Computed values

rhombohedral FeCr2SnO6 (iron chromium tin oxide) [R3, #146] / SevenNet-0 (machine-learned potential) (remark: without LO-TO splitting) / top optical phonon: 628 cm⁻¹